First-principles data

According to PET-OMat-S (machine-learned potential), SrPdIn₃Ga (Cm) has a formation energy of -0.47 eV per atom.

At the HSE06+D3(BJ) level, a two-dimensional crystal of HfSn₄S₉Se (Cm) (1L) (remark: doubtful: it includes the strain energy of another functional's geometry) shows a formation energy of -0.70 eV per atom.

At the MACE-MPA-0 (machine-learned potential) level, TaRuCu₂Pt₂ (Imm2) shows a formation energy of -0.12 eV per atom.

At the DFT-r2SCAN level, Ba₂SrCaSe₃S (Pm) shows a formation energy of -2.36 eV per atom.

According to DFT-HSE06, Y4PoTe3 (Pm-3m) has a formation energy of -1.41 eV per atom.

At the PET-OMat-S (machine-learned potential) level, Fe₈S₄TeSe₃ (I4mm) (remark: doubtful: it includes the strain energy of another functional's geometry) shows a formation energy of -0.37 eV per atom.

According to WC, Y₃PSb₂ (I4/mmm) (remark: doubtful: it includes the strain energy of another functional's geometry) has a formation energy of -1.34 eV per atom.

According to rMS-RPBEl, Cs2GeF2BrCl3 (Fmm2) (remark: doubtful: it includes the strain energy of another functional's geometry) has a formation energy of -1.73 eV per atom.